First-principles data

## ligand-transfer intermediate in the gas-phase reaction MoH(O)2Cl + BH3 → MoH2(O)2 + BH2Cl, singlet, with both the old and the new bonds
ωB97X-D3(BJ) results
Mo-Cl internuclear distance for the bond broken in going from reactants to products: 2.45 Å
MBO(Mo–Cl) for the bond broken during the reaction: 0.59
B-H internuclear distance for the bond broken in going from reactants to products: 1.30 Å
MBO(B–H) for the bond broken during the reaction: 0.54
separation of the molybdenum and hydrogen atoms between which the reaction forms a bond: 1.86 Å
MBO(Mo–H) for the bond formed during the reaction: 0.40

## exchange reaction MoH2Cl3(g) + AlH3(g) → MoH3Cl2(g) + AlH2Cl(g)
ωB97X-D3(BJ) results
bond length r(Mo–Cl) (reactant 1, reacting bond): 2.25 Å
MBO of the reacting Mo–Cl bond in reactant 1: 1.08
Hirshfeld charge of Mo in the first reactant: 0.56 e
Al–H bond length (reacting bond, second reactant): 1.59 Å
Mayer's bond order for the reacting aluminum-hydrogen bond in the second-listed reactant: 0.95
Al Hirshfeld charge (reactant 2): 0.49 e

## activated complex through which MoO2Cl2 and SiF4 exchange ligands in the gas phase to form MoO2ClF and SiClF3, singlet path
ωB97X-D3(BJ) results
Mo-Cl distance (breaking bond): 2.43 Å
Mayer bond order of the scissile molybdenum–chlorine bond: 0.65
Si-F distance (breaking bond): 1.74 Å
Mayer bond order of the scissile silicon–fluorine bond: 0.74
Mo-F distance (forming bond): 2.19 Å
Mayer bond index for the forming Mo-F bond: 0.25

## the transition state of the gas-phase protolysis MoO(OH)2Cl2 + H2O → MoO(OH)3Cl + HCl, singlet path
ωB97X-D3(BJ) results
Mo-Cl distance (breaking bond): 3.05 Å
Mayer bond order of the scissile molybdenum–chlorine bond: 0.31
H-O distance (breaking bond): 1.37 Å
Mayer bond order of the scissile hydrogen–oxygen bond: 0.28
Mo-O distance (forming bond): 2.02 Å
Mayer bond index for the forming Mo-O bond: 0.73

## reactant complex (RC) for the abstraction MoO2Cl2(g) + GeH3(g) → MoO2Cl(g) + GeH3Cl(g), doublet
ωB97X-D3(BJ) results
Mo-Cl internuclear distance for the bond broken in going from reactants to products: 2.31 Å
MBO(Mo–Cl) for the bond broken during the reaction: 0.94
separation of the germanium and chlorine atoms between which the reaction forms a bond: 3.00 Å
MBO(Ge–Cl) for the bond formed during the reaction: 0.09